With PBEsol, we obtain for an Ir4CuAl5(110) slab (space group P4/mmm, #123) (slab thickness = 4.2 Å) a work function of 5.00 eV.
Calculations on MoCu (space group P4/mmm) with HISS yield a calculated band gap of 0.00 eV.
With r²SCAN, we obtain for a Ta2Mo5(0001) slab (space group R-3m, #166) (slab thickness = 19.3 Å) a surface energy of 3.13 J/m².
With optB88-vdW, we obtain for a Nb5Cr4Fe(101) slab (space group P4/mmm, #123) (slab thickness = 9.0 Å) (remark: doubtful: it includes the strain energy of another functional's geometry) a surface energy of 3.01 J/m².
With GAM, we obtain for a Hf3Si2(101) slab (space group P4/mbm, #127) (slab thickness = 8.0 Å) (remark: doubtful: it includes the strain energy of another functional's geometry) a surface energy of 2.99 J/m².
With HSE06, we obtain for Y substituting for La in LaMnNP (space group P4/nmm) (1 in 8) a density of states within about 0.4 eV of the Fermi level of 0.114 states/eV per atom, a spin polarisation near the Fermi level of -4.63 %, a net spin moment of the cell of 15.59 μB and a largest spin moment on one atom of 2.321 μB.
Calculations on In3Sn (space group Pm-3m) with LDA (VWN) yield a calculated band gap of 0.00 eV. In experiments on In3Sn (I4/mmm), the band gap is 0 eV (a metal, no gap).
With AM05, we obtain for Pb replacing Mg (PbMg) in MgTi4InC2 (space group P-6m2, #187) (1 of 4 replaced) a density of states within about 0.4 eV of the Fermi level of 0.546 states/eV per atom.